formula	space group	system	theory	remark	result
Cs2SiS3	C2/m, #12	-	r2SCAN+rVV10	-	E above hull 0.0 meV/atom; cohesive energy per atom 3.96 eV atom⁻¹; mass per unit volume 3.32 g cm⁻³
calcium pyroniobate	Cmc21, #36	holes	r2SCAN with spin–orbit coupling	-	maximum power factor per unit relaxation time (PF/τ) at 300 K 11 ×10¹⁰ W/(m K² s); maximum power factor per unit relaxation time (PF/τ) at 600 K 17 ×10¹⁰ W/(m K² s); maximum power factor per unit relaxation time (PF/τ) at 900 K 21 ×10¹⁰ W/(m K² s)
InBa2SbO6	Fm-3m, #225	-	r²SCAN	-	α_e 1.32; electron-polaron binding energy E_b 75 meV; m*_pol (electron) 0.27 m_e; Fröhlich α (holes) 3.87; polaron binding energy for holes 228 meV; m* (hole polaron) 5.0 m_e
ZnNaKO2	C2/c, #15	-	r²SCAN	-	specific heat at constant volume at 298 K 0.679 J/(g K)
Zr4BN3	Pm-3m, #221	-	r²SCAN	-	phonon cutoff energy 82 meV
NaFeS2	C2/m	-	r2SCAN+rVV10	has imaginary modes; without LO-TO splitting	ω_max(Γ) 398 cm^-1
ordered Hf0.25Zr0.75O2	P-1, #2	T = 300 K	r²SCAN	-	a-axis lattice thermal conductivity 8.5 W/m-K; phonon thermal conductivity along b 7.7 W/m-K; phonon thermal conductivity parallel to c 9.1 W/m-K
InScF6	R-3, #148	electrons	r2SCAN with spin–orbit coupling	-	600 K Seebeck coefficient when doped to 1e+18 carriers per cubic centimeter -547 μV/K; 600 K Seebeck coefficient when doped to 1e+19 carriers per cubic centimeter -351 μV/K; 600 K Seebeck coefficient when doped to 1e+20 carriers per cubic centimeter -174 μV/K; 600 K Seebeck coefficient when doped to 1e+21 carriers per cubic centimeter -97 μV/K
barium metatantalate	Pbam, #55	T = 600 K	r²SCAN	-	lattice thermal conductivity (k_L) 2.7 W/m-K; lattice contribution to thermal conductivity in the isotopically pure limit 2.7 W/m-K; phonon thermal conductivity for a grain size of 100 nm 2.5 W/m-K; lattice contribution to the thermal diffusivity 0.97 mm²/s; volumetric heat capacity at constant volume 2.77 MJ/(m³ K); heat-capacity-weighted anharmonic phonon linewidth as a percentage of frequency 6.2
GaAsO4	C2221	electrons	HSE06 with spin–orbit coupling	-	maximum power factor per unit relaxation time (PF/τ) at 300 K 2.8 ×10¹⁰ W/(m K² s); maximum power factor per unit relaxation time (PF/τ) at 600 K 7.8 ×10¹⁰ W/(m K² s); maximum power factor per unit relaxation time (PF/τ) at 900 K 14 ×10¹⁰ W/(m K² s)
NaYS2	R-3m	at 300 K	r²SCAN	-	median speed of heat-carrying phonons along the lowest-κ direction 1.9 km s⁻¹; median lifetime of phonons carrying heat along the worst-conducting direction 12 ps
Ba3Si4P6	P21/m, #11	electrons	r2SCAN with spin–orbit coupling	The undoped crystal's own electrons and holes change the coefficient by 10 μV/K or more up to 10¹⁸ per cm³ at 900 K, and the second set's often at heavier doping and lower temperature too. Those values hang on the gap, and on giving electrons and holes the same relaxation time. r2SCAN usually makes a gap too narrow. HSE06 gives these bands a gap of 1.08 eV	maximum power factor per unit relaxation time (PF/τ) at 300 K 5.9 ×10¹⁰ W/(m K² s); maximum power factor per unit relaxation time (PF/τ) at 600 K 17 ×10¹⁰ W/(m K² s); maximum power factor per unit relaxation time (PF/τ) at 900 K 29 ×10¹⁰ W/(m K² s)
InScS2	R-3m, #166	electrons	HSE06 with spin–orbit coupling	-	maximum power factor per unit relaxation time (PF/τ) at 300 K 11 ×10¹⁰ W/(m K² s); maximum power factor per unit relaxation time (PF/τ) at 600 K 34 ×10¹⁰ W/(m K² s); maximum power factor per unit relaxation time (PF/τ) at 900 K 61 ×10¹⁰ W/(m K² s)
MoScSr2O6	P21/c, #14	-	r2SCAN+U	-	1D u_rms(Sr) at 298 K 0.087 Å; 1D u_rms(Sc) at 298 K 0.061 Å; 1D u_rms(Mo) at 298 K 0.054 Å; 1D u_rms(O) at 298 K 0.090 Å
ordered AlAs0.5P0.5	I-42d, #122	T = 300 K	r²SCAN	-	frequency ω at which the normalized cumulative κ_L of 100 nm grains reaches 50% 103 cm^-1; frequency ω at which the normalized cumulative κ_L of 100 nm grains reaches 90% 199 cm^-1
vanadium dioxide	I4/m, #87	-	r2SCAN+U	-	1D u_rms(V) at 298 K 0.068 Å; 1D u_rms(O) at 298 K 0.075 Å